Calculated properties

With r2SCAN+rVV10, we obtain for N2O adsorbed on θ-TaN(0001) whose next N layer is fully replaced by NH (not dissociated, surface concentration 1.12E14 cm-2) (remark: not checked against measurements; an idealized termination; at best metastable, as a reacted form is lower in r2SCAN+rVV10) an adsorption energy (negative if bound) of -0.19 eV. Calculations on Al8Mo3 in C2/m with RPBE (remark: not checked against measurements; it has a gap in HSE06, so may be no metal) yield a ballistic-limit conductance per cross-sectional area, current crossing the (111) plane of 0.0150 ×10¹⁵ S/m² and an orientation-averaged ballistic conductance per unit area of 0.0171 ×10¹⁵ S/m². Calculations on Mg3Hg in P63/mmc (r2SCAN structure) with r2SCAN + spin-orbit coupling yield a ballistic-limit conductance per cross-sectional area, current crossing the (0001) plane of 0.324 ×10¹⁵ S/m², a ballistic-limit conductance per cross-sectional area, current crossing the (10-10) plane of 0.375 ×10¹⁵ S/m², a ballistic-limit conductance per cross-sectional area, current crossing the (11-20) plane of 0.377 ×10¹⁵ S/m² and a ballistic-limit conductance per cross-sectional area, current crossing the (10-11) plane of 0.361 ×10¹⁵ S/m². With r2SCAN with semicore states, we obtain for a Zn atom (bonded to 5 O at 2.00 to 2.21 Å) in amorphous indium gallium zinc oxide with an atomic ratio of In:Ga:Zn = 2:1:1 (no defects, quench #6) (remark: such values missed their lab check; a learned potential made the glass; the sign means little, as η is near 1) a zinc-67 quadrupolar coupling C_Q of -17.5 MHz. With DD-r2SCAN, we obtain for Fe on Al's site in α-Al2O3 in R-3c (net spin 5 μB at charge 0 and 4 μB at charge -1) a trap level Et − Ev (0/-) of 5.33 eV and a trap depth Ec − Et (0/-) of 4.82 eV. With RPBE on r2SCAN+rVV10 geometries, we obtain for one Cr atom on free-standing pristine monolayer GaS (remark: not checked against measurements) a trans-sheet penetration energy barrier measured from the as-landed position of 1.09 eV and a penetration barrier through the sheet from the most stable site of 1.23 eV. Calculations on a vacuum-separated HfO2 (001) slab containing 6 cation planes and constructed from the non-centrosymmetric orthorhombic structure (space group Pca2_1) (polar axis c, 1×2 cell, with 2 × (OH⁻ added on the positive face and H⁺ added on the negative face), doped with 1 Ta for Hf and 1 N for O per 52 Å² cell, dopants in the outermost cation layer at the polarization's negative face) with one-shot HSE06 on r2SCAN+rVV10 orbitals and geometries (remark: not checked against measurements; includes a lasting rearrangement of the host; sensitive to the arrangement of H; the k-mesh can miss a band edge) yield an ionisation potential at the positive polar surface of 7.61 eV, an ionization potential (IP) of the negative polar face of 8.04 eV, a χ (P⁺ surface) of 1.99 eV, an EA of the negatively polarized surface of 2.42 eV and a calculated electronic band gap (counting any surface states) of 5.62 eV. With r2SCAN on r2SCAN+rVV10 geometries, we obtain for a Mg atom (bonded to 7 C, and to O of the surface) of intact adsorbed MgCp2 on (101) face of alpha-cristobalite SiO2 carrying 4.9 hydroxyls per square nanometre as single silanols (coverage 0.61 × 10¹⁴ cm⁻²) (remark: partly dissociated, with a bond stretched by over 18%) a Bader atomic charge q(Mg) in the electronic ground state of 1.66 e, a Bader charge of Mg with the core hole (hole charge included) of 2.06 e and a gain in QTAIM electron population of the adsorbate due to the core hole (exaggerates the charge transfer) of 0.10. With scalar-relativistic r2SCAN, we obtain for an isolated pair of neutral Ti and Nb atoms (lowest electronic state found) a gap from the lowest to the next electron configuration found with the atoms 1.6 Å apart of 0.27 eV, a gap from the lowest to the next electron configuration found with the atoms 1.8 Å apart of 0.44 eV and a gap from the lowest to the next electron configuration found with the atoms 2 Å apart of 0.26 eV. With PBEsol on rescaled r2SCAN geometries, we obtain for one N atom captured by the Ru monovacancy in Ru2Al3 in I4/mmm (N coordinated by 5 Al, vacancy formation energy included, N from NH3 releasing H2, removed Ru referenced to elemental Ru) (remark: not checked against measurements) a heat of solution without zero-point correction of 2.87 eV and a dissolution energy with r2SCAN zero-point correction of 2.46 eV. Calculations on a pair of neutral Na and Ca atoms in vacuum (lowest electronic state found, relative to the separated-atom limit) with scalar-relativistic ωB97M-V (remark: not checked against measurements) yield an interatomic potential at 2.6 Å of 0.725 eV, an interatomic potential at 2.8 Å of 0.326 eV, an interatomic potential at 3 Å of 0.083 eV and an interatomic potential at 3.25 Å of -0.073 eV. With DD-PBE0 on HSE06 geometries, we obtain for a vacancy of O in monoclinic ZrO2 in P21/c (charge +1, spin 1/2, on the O site with 3 Zr at a mean 2.09 Å, about C1 symmetry, nucleus: Zr with 6 O at 2.04 to 2.26 Å, 3.47 Å from the atom with the most spin) (remark: hardly checked against measurements for such a metal; much of the isotropic part may be the PAW potential's error; the isotropic part is numerically unsure by about 3 MHz; the orbital term is left out, and may be large; the isotropic part lacks core polarization) an isotropic ⁹¹Zr HFCC of -26.2 MHz. Calculations on Al/Rh-terminated RhAl(110) with adsorbed CH2NH with optB88-vdW//rev-vdW-DF2 (remark: the same calculation in rev-vdW-DF2 missed its lab check on binding energies) yield a harmonic ΔG_ads at 200 °C, 10 Pa of 0.01 eV, a harmonic ΔG_ads at 300 °C, 10 Pa of 0.28 eV and a harmonic ΔG_ads at 400 °C, 10 Pa of 0.55 eV. With ωB97X-D3(BJ), we obtain for gaseous Mg(OH)(OiPr) (name: hydroxo(isopropoxo)magnesium) a Hirshfeld charge of the magnesium atom of 0.78 e, a q_Hirshfeld(OH) of -0.39 e and a Hirshfeld charge of the isopropoxy group of -0.39 e. Calculations on the point defect C_i in monoclinic HfO2 in P21/c (spin magnetic moments of 1 and 0 μB in charge states +3 and +2, respectively, metastable in charge state +3) with DD-r2SCAN (remark: one charge is never the lowest (negative U); the host also self-traps holes; such barriers missed their lab check, and real ones can be far lower) yield a classical barrier for hole capture at charge state +2 (configuration-coordinate diagram) of 0.00 eV and an activation barrier for capture of a hole at charge +2, Marcus model of 0.01 eV. With r2SCAN ΔSCF on r2SCAN+rVV10 geometries, we obtain for an F atom (in F4Hf; bonded to Hf; one of 3 alike) of reacted HfF4 (turned into ClF4Hf (with Cl from the slab, on Si)) on chlorine-passivated Si(100)-2×1 surface with a single Cl on every dimer atom (coverage 0.85 × 10¹⁴ cm⁻²) (remark: its lab check passed, but had no case like this; other products may be lower) a F 1s binding energy (referenced to the vacuum level of the adsorbate-free surface, calibrated to one measured line) of 690.27 eV. With harmonic transition-state theory on optB88-vdW//rev-vdW-DF2, we obtain for the reaction MoCp2* + O* → Mo(Cp)* + cyclo[CH(O)CHCHCHCH]* on Mo(110) (remark: the same calculation in rev-vdW-DF2 missed its lab check on barriers; only an estimate, as no saddle converged) a log10 k_fwd (s⁻¹ per site, unit coverages) at 200 °C of -8.6, a log10 k_fwd (s⁻¹ per site, unit coverages) at 300 °C of -4.7, a log10 k_fwd (s⁻¹ per site, unit coverages) at 400 °C of -2.1 and a log₁₀(k_−1/s⁻¹), reverse step, per site with θ = 1 for each reacting adsorbate, T = 300 °C of 10.0. With PBEsol (partly with r2SCAN force constants) + T-matrix and Boltzmann transport, we obtain for the point defect Ge_Al in 2H-AlN (q = +1, without phonon-carrier scattering, orientational average) (remark: the same calculation in r2SCAN missed its lab check on dopants that give free carriers; the defect's scattering is probably a little low) a kL (300 K, defect conc. 1e17 cm⁻³) of 312 W/(m·K), a κL at 300 K with 1 × 10¹⁸ defects/cm³ of 309 W/(m·K), a κph (T = 300 K, n_def = 1 × 10¹⁹ cm⁻³) of 279 W/(m·K), a lattice thermal conductivity (LTC) with 1 × 10^20 defects/cm^3 at T = 300 K of 173 W/(m·K) and a lattice thermal conductivity κL (300 K, 1e21 defects/cm³) of 63.8 W/(m·K). Calculations on Er-doped tetragonal (P42/nmc) HfO2 with Er on 18.8% of cation sites and compensating vacancies on 4.69% of O sites (zero pressure, one Hf26Er6O61 SQS) with HSE06 on r2SCAN+rVV10 geometries (remark: not checked against measurements; the tetragonal cell is distorted, and is tetragonal only on average; nearer to cubic than to tetragonal; 4f levels left out) yield a calculated electronic band gap (counting any defect levels) of 5.87 eV. Calculations on WSi2 in I4/mmm (C11b structure, [100] tension at a constant hydrostatic pressure of 8 GPa, other stress components relaxed, stress and strain relative to the hydrostatic state) with r2SCAN (remark: past the first instability in r2SCAN) yield a H(ε = 15%) − H(ε = 0) in tension of 304.7 meV/atom, a H(ε = 16.2%) − H(ε = 0) in tension of 346.7 meV/atom and a H(ε = 17.5%) − H(ε = 0) in tension of 386.7 meV/atom. With r2SCAN with HSE06 band edges + a polaron self-interaction correction, we obtain for the point defect Ti_B in zinc-blende BP in F-43m (remark: less sure for a partly filled d or f shell; this method missed its lab check) a trap level Et − Ev (+/0) of 1.28 eV and a trap depth Ec − Et (+/0) of 0.68 eV. Calculations on a Mg atom (bonded to 5 O of the surface) of the adsorbed product of the step O-H* + O-Mg(C5H5)* → (O)2Mg* + CpH (earlier: MgCp2 binds at O-H and loses Cp as CpH) on OH-terminated amorphous InGaZnO4 (6.9 OH nm⁻²) (coverage 0.86 × 10¹⁴ cm⁻²) with HSE06 ΔSCF on r2SCAN+rVV10 geometries (remark: not checked against measurements; one small patch, and a learned potential made the glass; the surface is metastable, as it has a lower form; the product may have lower forms) yield a core-level Mg 2p3/2 binding-energy shift (relative to Mg bonded to 10 C in gaseous MgCp2) of -1.33 eV. Calculations on Rh(CO)⁺ formation from gas-phase RhCl(CO) (e⁻ + RhCl(CO) → Rh(CO)⁺ + Cl + 2e⁻) with CCSD(T)//ωB97X-D3(BJ) (remark: not checked against measurements; a ground state's spin is unsure) yield a thermochemical threshold Eth(0 K) of 11.14 eV. Calculations on CH3CH2CH2_ads on ruthenium (10-11) with rev-vdW-DF2 yield a shortest C-Ru distance (adsorbate C, surface Ru) of 2.26 Å, a shortest H-Ru distance (adsorbate H, surface Ru) of 1.93 Å, a r_max(C–H), adsorbate-internal bonds of 1.17 Å and a maximum C–C bond distance in the adsorbate of 1.53 Å.